Computed values

Within RPBE ΔSCF on r2SCAN+rVV10 geometries, an S atom (in C2H5S; bonded to C, and to 2 Cu of the surface) of the adsorbed product of the step EtSH → SEt* + H* (EtSH dissociates at a bond to H) on bare Cu(111) (coverage 1.14 per nm²) (remark: not checked against measurements; the product may have lower forms) is found to have a core-level S 2p3/2 binding-energy shift (relative to S bonded to H and C in gaseous EtSH, after adding the adsorbate-free surface's work function) of -2.82 eV.

An S atom (bonded to H and C, and to In of the surface) of intact adsorbed EtSH on bare InP(110) surface (coverage = 0.68/nm2) was studied in r2SCAN ΔSCF on r2SCAN+rVV10 geometries (remark: not checked against measurements), where its core-level S 2p3/2 binding-energy shift (relative to S bonded to H and C in gaseous EtSH) equals -0.51 eV, its initial-state part of the S 2p3/2 shift (relative to S bonded to H and C in gaseous EtSH) equals 1.83 eV and its final-state (screening) part of the S 2p3/2 shift (relative to S bonded to H and C in gaseous EtSH) equals -2.34 eV.

An S atom (in F4S; bonded to 4 F) of reacted SF6 (split into F4S (on Co) and 2 × F (on Co)) on bare Co(0001) (coverage 1.19 per nm²) was studied in PBEsol ΔSCF on r2SCAN+rVV10 geometries (remark: not checked against measurements; other products may be lower), where its core-level S 2p3/2 binding-energy shift (relative to S bonded to 6 F in gaseous SF6, after adding the adsorbate-free surface's work function) equals -6.48 eV.

Within RPBE ΔSCF on r2SCAN+rVV10 geometries, an S atom (bonded to 2 C, and to Ru and Al of the surface) of intact adsorbed thiophene on bare RuAl(110) surface (coverage = 1.00/nm2) (remark: not checked against measurements; at best metastable, as a reacted form is lower) is found to have a core-level S 2p3/2 binding-energy shift (relative to S bonded to 2 C in gaseous thiophene, after adding the adsorbate-free surface's work function) of -2.06 eV.

Within r2SCAN ΔSCF on r2SCAN+rVV10 geometries, an S atom (bonded to C, and to 2 Ru of the surface) of intact adsorbed COS on Ru(0001) surface with a 1/4 ML p(2×2) oxygen adlayer in hcp hollow sites (coverage = 0.99/nm2) (remark: not checked against measurements; partly dissociated, with a bond stretched by over 18%; at best metastable, as a reacted form is lower) is found to have a core-level S 2p3/2 binding-energy shift (relative to S bonded to C in gaseous COS, after adding the adsorbate-free surface's work function) of -3.49 eV, an initial-state part of the S 2p3/2 shift (relative to S bonded to C in gaseous COS, after adding the adsorbate-free surface's work function) of 0.78 eV and a final-state (screening) part of the S 2p3/2 shift (relative to S bonded to C in gaseous COS, after adding the adsorbate-free surface's work function) of -4.27 eV.

Within r2SCAN ΔSCF on r2SCAN+rVV10 geometries, an S atom (bonded to H and C, and to Ir of the surface) of intact adsorbed MeSH on bare Ir(111) (coverage 0.98 per nm²) (remark: not checked against measurements) is found to have a core-level S 2p3/2 binding-energy shift (relative to S bonded to H and C in gaseous MeSH, after adding the adsorbate-free surface's work function) of -0.17 eV, an initial-state part of the S 2p3/2 shift (relative to S bonded to H and C in gaseous MeSH, after adding the adsorbate-free surface's work function) of 3.00 eV and a final-state (screening) part of the S 2p3/2 shift (relative to S bonded to H and C in gaseous MeSH, after adding the adsorbate-free surface's work function) of -3.17 eV.

Within RPBE ΔSCF on r2SCAN+rVV10 geometries, an S atom (in CH3O2S; bonded to 2 O and C, and to W of the surface) of reacted MeSO3H (split into CH3O2S (on W) and OH (on W)) on clean W(110) surface (coverage = 0.88/nm2) (remark: not checked against measurements; other products may be lower) is found to have a core-level S 2p3/2 binding-energy shift (relative to S bonded to 3 O and C in gaseous MeSO3H, after adding the adsorbate-free surface's work function) of -3.51 eV.

An S atom (bonded to H and C, and to Hf of the surface) of intact adsorbed EtSH on amorphous HfO₂ surface at a coverage of 6.7 OH per nm² (coverage = 0.84/nm2) was studied in PBEsol ΔSCF on r2SCAN+rVV10 geometries (remark: not checked against measurements; one small patch, and a learned potential made the glass), where its core-level S 2p3/2 binding-energy shift (relative to S bonded to H and C in gaseous EtSH) equals -0.97 eV.

An S atom (in SH; bonded to H, and to Al of the surface) of reacted H2S (split into SH (on Al) and H (on O)) on clean surface of Al₂O₃ in the amorphous phase (coverage = 0.90/nm2) was studied in HSE06 ΔSCF on r2SCAN+rVV10 geometries (remark: not checked against measurements; one small patch, and a learned potential made the glass; other products may be lower), where its core-level S 2p3/2 binding-energy shift (relative to S bonded to 2 H in gaseous H2S) equals -2.53 eV.

Within PBEsol ΔSCF on r2SCAN+rVV10 geometries, an S atom (bonded to 2 Si of the surface) of adsorbed atomic S on dimerized Si(100) (2×1) with a monolayer of Cl, one on each dimer atom (coverage = 0.85/nm2) (remark: not checked against measurements; a bond of the surface opens) is found to have a core-level S 2p3/2 binding-energy shift (relative to S bonded to 2 H in gaseous H2S) of -2.77 eV.

Within PBEsol ΔSCF on r2SCAN+rVV10 geometries, an S atom (in C2H5S; bonded to C, and to 3 Y of the surface) of the adsorbed product of the step OH* + EtSH → SEt* + H2O on hydroxylated bixbyite Y2O3(111), with 3.1 bridging OH per nm² (coverage 0.52 per nm²) (remark: not checked against measurements; the product may have lower forms) is found to have a core-level S 2p3/2 binding-energy shift (relative to S bonded to H and C in gaseous EtSH) of -3.40 eV.

Within r2SCAN ΔSCF on r2SCAN+rVV10 geometries, an S atom (bonded to 2 Si and Ni of the surface) of adsorbed atomic S on bare, unpassivated NiSi(010) (space group No. 62, Pnma setting, b shortest) (coverage = 0.89/nm2) (remark: not checked against measurements; the thin slab distorts; the surface is metastable, as it has a lower form; a bond of the surface opens) is found to have a core-level S 2p3/2 binding-energy shift (relative to S bonded to 2 H in gaseous H2S, after adding the adsorbate-free surface's work function) of -3.72 eV, an initial-state part of the S 2p3/2 shift (relative to S bonded to 2 H in gaseous H2S, after adding the adsorbate-free surface's work function) of 0.67 eV and a final-state (screening) part of the S 2p3/2 shift (relative to S bonded to 2 H in gaseous H2S, after adding the adsorbate-free surface's work function) of -4.39 eV.